DFT results

At the r²SCAN+rVV10 level, a rearranged form of amorphous Si3N4 with F and NH, after replacing 2.6 N per nm² by 3 F each (1.16 nm² slab cell) (remark: a rebuilt layer, which a real surface needn't reach; one patch of a glass that a learned potential made) shows a Q_Bader (mean, before modification) of surface Si that ends up bonded to 1 added F of 3.22 e, a mean net atomic charge (Bader) after modification, surface Si with 1 added F neighbours of 3.28 e, a mean Si–N back-bond length before modification, for back bonds that stay intact, surface Si bonded to 1 of the added F of 1.739 Å and a mean Si–N back-bond length after modification, intact back bonds of surface Si bonded to 1 added F of 1.710 Å. According to r²SCAN+rVV10, the (-111) surface of monoclinic ZrO2, bare at first, after ligand exchange of 10.5 O per nm² at a ratio of 2 F per O (1.33 nm² slab cell) (remark: a rebuilt layer, which a real surface needn't reach) has a Q_Bader (mean, before modification) of surface Zr that ends up bonded to 1 added F of 2.69 e, a mean net atomic charge (Bader) after modification, surface Zr with 1 added F neighbours of 2.70 e, a mean Zr–O back-bond length before modification, for back bonds that stay intact, surface Zr bonded to 1 of the added F of 2.162 Å and a mean Zr–O back-bond length after modification, intact back bonds of surface Zr bonded to 1 added F of 2.145 Å. According to r²SCAN+rVV10, F-adsorbed Mo(110) (θ = 28.6 F/nm², initially adsorbate-free surface) (0.84 nm² slab cell) (remark: a rebuilt layer, which a real surface needn't reach) has a Q_Bader (mean, before modification) of surface Mo that ends up bonded to 3 added F of -0.07 e, a mean net atomic charge (Bader) after modification, surface Mo with 3 added F neighbours of 0.69 e, a mean d(Mo–Mo) of intact back bonds, pre-modification, surface Mo receiving 3 added F of 2.693 Å and a final mean length of surviving Mo–Mo back bonds at surface Mo coordinated by 3 added F of 2.709 Å. At the r²SCAN+rVV10 level, Si(111), with one Cl on each top Si atom, after adsorbing 3.5 Cl per nm² (1.15 nm² cell) (remark: a rebuilt layer, which a real surface needn't reach) shows a pre-modification mean Bader charge, lifted surface Si bonded to 1 added Cl of 0.06 e, a mean Bader charge on the modified surface, lifted Si bonded to 1 added Cl of 0.85 e, a ⟨d_Si–Si⟩ of intact back bonds prior to surface modification (lifted surface Si bearing 1 added Cl) of 2.349 Å and a mean length after the modification step of the back bonds to silicon that remain intact, at a lifted surface silicon atom bonded to 1 of the added chlorine atoms of 2.408 Å. According to r²SCAN+rVV10, I-adsorbed Al(111) (θ = 3.6 I/nm², initially adsorbate-free surface) (0.83 nm² slab cell) has a Q_Bader (mean, before modification) of surface Al that ends up bonded to 1 added I of 0.01 e, a mean net atomic charge (Bader) after modification, surface Al with 1 added I neighbours of 0.33 e, a mean d(Al–Al) of intact back bonds, pre-modification, surface Al receiving 1 added I of 2.833 Å and a final mean length of surviving Al–Al back bonds at surface Al coordinated by 1 added I of 2.852 Å. At the r²SCAN+rVV10 level, hydroxylated bixbyite In2O3(111) (3.4 bridging OH/nm²) after adsorption of 0.6 HCl/nm² (1.78 nm² slab cell) (remark: a rebuilt layer, which a real surface needn't reach) shows a Q_Bader (mean, before modification) of surface O that ends up bonded to 1 added H of -1.25 e and a mean net atomic charge (Bader) after modification, surface O with 1 added H neighbours of -1.23 e. According to r²SCAN+rVV10, pristine a-InGaZnO4 after adsorption of 15.5 H/nm² (1.16 nm² slab cell) (remark: a rebuilt layer, which a real surface needn't reach; electrons probably enter the slab's conduction band, so it's sensitive to the cell and method; one patch of a glass that a learned potential made) has a pre-modification mean Bader charge, lifted surface Ga bonded to 1 added H of 1.96 e, a mean Bader charge on the modified surface, lifted Ga bonded to 1 added H of 1.68 e, a ⟨d(Ga–O)⟩ before modification (unbroken back bonds, lifted surface Ga bound to 1 added H) of 1.828 Å and an average length of the intact Ga–O back bonds after surface modification (lifted surface Ga bonded to 1 added H) of 1.839 Å. At the r²SCAN+rVV10 level, siloxane-bridged α-quartz SiO2(0001) with 7.0 HBr/nm² adsorbed on the bare surface (1.44 nm² slab cell) (remark: a rebuilt layer, which a real surface needn't reach) shows a Q_Bader (mean, before modification) of surface Si that ends up bonded to 1 added Br of 3.35 e, a mean net atomic charge (Bader) after modification, surface Si with 1 added Br neighbours of 3.24 e, a mean Si–O back-bond length before modification, for back bonds that stay intact, surface Si bonded to 1 of the added Br of 1.605 Å and a mean Si–O back-bond length after modification, intact back bonds of surface Si bonded to 1 added Br of 1.616 Å. According to r²SCAN+rVV10, a-Al2O3 with surface OH (rearranged structure) after OH → Br exchange at 3.6 sites/nm² (1.11 nm² slab cell) (remark: a rebuilt layer, which a real surface needn't reach; one patch of a glass that a learned potential made) has a Q_Bader (mean, before modification) of surface Al that ends up bonded to 1 added Br of 2.58 e, a mean net atomic charge (Bader) after modification, surface Al with 1 added Br neighbours of 2.54 e, a mean Al–O back-bond length before modification, for back bonds that stay intact, surface Al bonded to 1 of the added Br of 1.821 Å and a mean Al–O back-bond length after modification, intact back bonds of surface Al bonded to 1 added Br of 1.847 Å. At the r²SCAN+rVV10 level, the previously adsorbate-free (100) face of MgO loaded with 5.7 HBr per square nanometer (1.41 nm² slab cell) (remark: a rebuilt layer, which a real surface needn't reach) shows a pre-modification mean Bader charge, lifted surface Mg bonded to 3 added Br of 1.74 e and a mean Bader charge on the modified surface, lifted Mg bonded to 3 added Br of 1.69 e. According to r²SCAN+rVV10, Cl-adsorbed Ir(111) (θ = 1.3 Cl/nm², initially adsorbate-free surface) (0.76 nm² slab cell) has a Q_Bader (mean, before modification) of surface Ir that ends up bonded to 1 added Cl of -0.07 e, a mean net atomic charge (Bader) after modification, surface Ir with 1 added Cl neighbours of 0.05 e, a mean d(Ir–Ir) of intact back bonds, pre-modification, surface Ir receiving 1 added Cl of 2.699 Å and a final mean length of surviving Ir–Ir back bonds at surface Ir coordinated by 1 added Cl of 2.721 Å. At the r²SCAN+rVV10 level, AlN(10-10), with one F on each top Al and one H on each top N, after adsorbing 2.2 HF per nm² (0.93 nm² slab cell) (remark: a rebuilt layer, which a real surface needn't reach) shows a Q_Bader (mean, before modification) of surface Al that ends up bonded to 1 added F of 2.51 e, a mean net atomic charge (Bader) after modification, surface Al with 1 added F neighbours of 2.53 e, a mean Al–N back-bond length before modification, for back bonds that stay intact, surface Al bonded to 1 of the added F of 1.882 Å and a mean Al–N back-bond length after modification, intact back bonds of surface Al bonded to 1 added F of 1.857 Å.